Computed values

| Crystal | Symmetry | Case | Functional | Remark | Result |
|---|---|---|---|---|---|
| *NH$_3$ → *NH$_2$ + *H on Al$_3$Ti(110) (Al-terminated) | - | - | rev-vdW-DF2 | this method missed its lab check | E$_{TS}$ − E$_{IS}$, with the adsorbed reactant as initial state 1.16 eV; apparent activation energy relative to the gas-phase reactant 0.33 eV |
| cubic CaF$_2$ | - | F vacancy defect, charge -1, atom: F with 4 Ca at 2.30 to 2.39 Å, 2.8 Å from the defect | r2SCAN ΔSCF | such values missed their lab check, which had only other elements | F 1s core-electron binding energy shift (ΔCEBE) relative to the pristine lattice -1.01 eV; initial-state term of ΔE$_B$(F 1s) (defective minus perfect crystal) -0.65 eV; final-state contribution to the F 1s core-level shift relative to the perfect crystal -0.36 eV |
| otherwise clean Si(001)-2x1 strained in plane by −1.5% | - | reaction SiH2Cl* → SiH2* + Cl* (decomposition of an adsorbed fragment; the group's Cl moves to a surface Si atom that is three or more bonds from its site, and its Si atom bonds to a surface Si atom that is two bonds from its site) at the two atoms of one dimer (Si-SiH2Cl and Si-Cl), 2.29 nm² slab cell | rev-vdW-DF2//r2SCAN+rVV10 | not checked against measurements | reaction energy into the product at the optimal site identified -0.74 eV |
| reaction Al(N(CH3)2)* + H* → Al* + HN(CH3)2* on Al-terminated γ-TiAl(110) | - | - | harmonic transition-state theory on optB88-vdW//rev-vdW-DF2 | the same calculation in rev-vdW-DF2 missed its lab check on barriers | common logarithm of the rate constant of the forward reaction in s⁻¹ per site, at 200 °C and unit coverages -3.1; common logarithm of the rate constant of the forward reaction in s⁻¹ per site, at 300 °C and unit coverages -0.1; common logarithm of the rate constant of the forward reaction in s⁻¹ per site, at 400 °C and unit coverages 2.0; common logarithm of the rate constant of the back reaction in s⁻¹ per site, at 300 °C and unit coverages 7.7 |
| hydroxylated bixbyite In2O3(111), with 3.4 bridging OH per nm² | - | reaction O-H* + MoO2Cl2 → O-MoO2Cl* + HCl (first ligand exchange), 1.78 nm² cell | r2SCAN+rVV10 | a more strongly bound state lies off this path | difference in zero-point energy between the transition state and the adsorbed state -0.14 eV; ZPE correction to the adsorption energy of the unreacted adsorbed state 0.06 eV |
| amorphous In-Zn oxide (In:Zn = 1:1) | - | O atom (bonded to 3 In at 2.05 to 2.20 Å), defect-free, quenched sample 2 | r2SCAN with semicore states | such values missed their lab check; a learned potential made the glass | ¹⁷O NMR quadrupolar coupling parameter C_Q 3.93 MHz |
| w-Ga$_{0.75}$Sc$_{0.25}$N with mutually compensating cation and nitrogen vacancies (4.17% and 4.17% of the respective sublattices) | - | zero stress, one Ga$_{34}$Sc$_{12}$N$_{46}$ special quasirandom structure (SQS) | DFT (LDA) | not checked against measurements | piezoelectrically stiffened longitudinal sound velocity along the c axis 6.80 km/s |
| gas-phase dissociative ionization e⁻ + YEtCl2 → YCl2⁺ + C2H5 + 2 e⁻ | - | - | PBE0-D3(BJ)//ωB97X-D3(BJ) | not checked against measurements | thermodynamic energy threshold E$_{thr}$ at 0 K 9.28 eV |
| the gas-phase dissociative ionization e⁻ + SbH2(SH) → SbH(SH)⁺ + H + 2 e⁻ | - | - | B2GP-PLYP-D3(BJ)//ωB97X-D3(BJ) | not checked against measurements | thermodynamic energy threshold E$_{thr}$ at 0 K 10.30 eV |
| hydrogenated amorphous silicon carbonitride (SiCN:H) with 21% H (modelled as Si46N32C26H28) | - | reaction Si-H + HF → Si-F + H2 of one molecule with one Si-H bond, at one 1.49 Å bond picked as typical, with the attacked Si bonded to H at 1.49, N at 1.81, C at 1.94 and C at 2.13 Å, and the leaving H to 1 Si | r2SCAN+rVV10 | barely checked against measurements; the glass is a bond-switching model; this glass's gap and easiest reactions may be those of defects; probably about 0.2 eV too low, to judge by coupled cluster on molecules | E$_{TS}$ (vs. free gas + empty glass) 0.95 eV; reaction barrier measured from the molecule's most stable state beside the bond 2.01 eV |
| amorphous HfO$_2$ film surface with an areal OH density of 6.7/nm² | - | reaction OH* + HCOOH → O2CH* + H2O, lateral cell area: 1.19 nm² | r2SCAN+rVV10 | one patch of a glass that a learned potential made | product-state length of the newly formed Hf–O bond 2.08 angstrom |
| substrate-free Hf$_{0.5}$Zr$_{0.5}$O$_2$ film with a thickness of 5 cation layers, cut parallel to the (111) plane of the polar Pca21 crystal | - | unpassivated surfaces, +1.5% equibiaxial strain, polar direction c, Hf and Zr ordered in alternate layers | r2SCAN+rVV10 | not checked against measurements | average Bader charge on the cations of cation plane 1, counting from the surface with positive polarization charge 2.63 e; average Bader charge on the cations of cation plane 2, counting from the surface with positive polarization charge 2.67 e; average Bader charge on the cations of cation plane 3, counting from the surface with positive polarization charge 2.67 e; average Bader charge on the cations of cation plane 4, counting from the surface with positive polarization charge 2.68 e; average Bader charge on the cations of cation plane 5, counting from the surface with positive polarization charge 2.65 e |
| vacant O site in amorphous In–Zn oxide (In:Zn = 1:2) | - | E$_F$ = E$_{CBM}$, μ = ½E(O$_2$) | HSE06 (relaxed in HSE06) | a learned potential made the glass; not checked against measurements | SD of E$_{form}$ over sites (charge state +2) 0.67 eV |
| gas-phase ion-pair formation e⁻ + ZnMe(NSi2H6) → Zn(NSi2H6)⁻ + CH3⁺ + e⁻ | - | - | CCSD(T)//ωB97X-D3(BJ) | not checked against measurements | thermodynamic energy threshold E$_{thr}$ at 0 K 11.04 eV |
| gas-phase dissociative ionization e⁻ + ZrCp(NH2)3 → ZrCp(NH2)2⁺ + NH2 + 2 e⁻ | - | - | ωB97M-V//ωB97X-D3(BJ) | not checked against measurements | thermodynamic energy threshold E$_{thr}$ at 0 K 9.62 eV |
| 3C-SiC | F-43m | interstitial Au atom, in the most stable geometry along its diffusion pathway | DFT-HSE06 | not checked against measurements | trace of the relaxation volume tensor for q = +1, E$_F$ at the VBM 17.2 Å3; Ω$_{rel}$ for q = +1 with E$_F$ at the conduction-band minimum 16.8 Å3 |
| CO adsorbed on Si-terminated tetragonal MoSi2(112) precovered with 2.4 Cl per nm² | - | 1.65 nm² cell | r2SCAN+rVV10//rev-vdW-DF2 | the same calculation in rev-vdW-DF2 missed its lab check on clean surfaces; the clean surface's cell may differ in width | E$_{ads}$ − E$_{ads}$(clean surface), positive if weaker -0.42 eV |
| a-Si$_3$N$_4$ slab terminated by NH$_2$ (4.3 nm⁻²) and NH (4.3 nm⁻²) | - | reaction [C2H2N3]* + MoO2Cl2 → Cl* + [C2H2N3]MoO2Cl at a full inhibitor layer of 1,2,4-triazole (bound by triazole + NH2* → C2H2N3* + NH3; 3.4 per nm²), lateral cell area: 1.16 nm² | ωB97M-V//r2SCAN+rVV10 | not checked against measurements; its edge-sharing tetrahedra may be unusually reactive; one patch of a glass that a learned potential made; the slab has a lower form | reaction energy to the adsorbed products, relative to the separated reactants -0.79 eV; reaction energy including product desorption, relative to the separated reactants 0.42 eV |
| the gas-phase reaction SiH3(NEt2) + HF → SiH3F + HNEt2 | - | - | CCSD(T)//PBE0-D3(BJ) | not checked against measurements | reaction enthalpy ΔH$_r$ at T = 298 K -82.9 kJ/mol |
| dipolar dissociation (DD) channel e⁻ + Ge(O)H → O⁻ + [GeH]⁺ + e⁻ (gas phase) | - | - | PBE0-D3(BJ)//ωB97X-D3(BJ) | not checked against measurements | thermodynamic energy threshold E$_{thr}$ at 0 K 10.94 eV |
| InGaZnO$_4$ with an amorphous structure | - | O atom (bonded to 2 Ga and 2 Zn; to 1 Ga and 3 Zn without the defect; 2.36 Å from the defect) at interstitial H (charge -1; as H on metal; nearest metals Ga at 1.7 Å, Zn at 1.7 Å, Zn at 2.8 Å, Ga at 3.1 Å and Zn at 3.2 Å) | DFT-r2SCAN | not checked against measurements; a learned potential made the glass; usually not the lowest form at this charge; without the cell's charged background, about 0.2 eV higher per unit of positive charge; with the core hole its sign may differ | O 1s BE shift (initial state only) vs. mean O BE of the defect-free film -0.46 eV; initial-state contribution to the O 1s binding energy shift, referenced to the same atom with no defect present -0.41 eV |
| the aqueous cleavage of the Ga-O bond of Ga(OH)2(H2O)-OGa(OH)2(H2O) (a cluster model of Ga2O3) by H2SO4 | - | 3 further explicit waters, etchant at 1 mol/L, its parts already together, a path on which the metal first binds the new group | ωB97M-V/SMD//B3LYP-D4 | this method missed its lab check; the change with temperature is unreliable; the metal has fewer neighbors than in many solids, so may react far more easily than its film; the metal may hold too few waters; ωB97M-V's barriers on metals are below measured ones; forms with a further bridge, which can be much lower, were left out | activation free energy at 80 °C (largest rise from the reactants or any earlier minimum) 57.4 kJ/mol; log10 of the Eyring rate constant per bond (s⁻¹) at 80 °C and 1 M preassociated etchant 4.4; activation free energy at 160 °C (largest rise from the reactants or any earlier minimum) 58.6 kJ/mol; log10 of the Eyring rate constant per bond (s⁻¹) at 160 °C and 1 M preassociated etchant 5.9 |
| reaction NiCp2* → Ni(cyclo[CCHCHCHCH])(Cp)* + H* on Si-terminated NiSi2(111) | - | - | RPBE//rev-vdW-DF2 | - | E$_{TS}$ − E$_{IS}$, with the adsorbed reactant as initial state 1.20 eV; apparent activation energy relative to the gas-phase reactant 1.08 eV |
| gas-phase dissociative ionization e⁻ + BMe(NH3) → BMe + NH3⁺ + 2 e⁻ | - | - | ωB97M-V//ωB97X-D3(BJ) | not checked against measurements | thermodynamic energy threshold E$_{thr}$ at 0 K 10.42 eV |